Calculated properties

r²SCAN gives Zn$_4$MgS$_4$O (Imm2, No. 44) a hole mass (harmonic mean over directions) of 0.586 m_e, a highest zone-centre vibration of the computed cell of 466.5 cm⁻¹ and an energy of mixing from MgZn4O5 and MgZn4S5 in the Imm2 structure of 4.369 meV/atom.
GGA-PBEsol gives MgZr3 (Pm-3m) a density of states within about 0.2 eV of the Fermi level of 1.009 states/eV per atom.
HSEsol predicts that the (11-20) surface of MgZnSSe (P3m1) (8.1 Å film) has an electron affinity of 3.28 eV.
GGA-PBEsol gives the (100) surface of Si3Ge2Sn (Imm2) (6.0 Å film, hydrogen-capped) a computed band gap of 1.01 eV.
LDA gives the (11$\bar{2}$0) face of wurtzite SiC (4.6 Å film with H-terminated surfaces) an electron affinity of 2.12 eV.
HSE06@PBE gives a sheet of SbBr3 (C2/m) (1 layer) a computed smallest direct gap of 3.409 eV.
PBE+D3(BJ) predicts that a 2D sheet of BVCGe (R3m, No. 160) (4 monolayers) (remark: doubtful) has a work function of 6.16 eV.
PET-OMAD-S (machine-learned potential) predicts that the (100) surface of β-Sn (I41/amd) (11.9 Å film) has a surface energy of 0.45 J/m2. Experiment gives Sn (I41/amd) a mean surface energy of 0.69 J/m².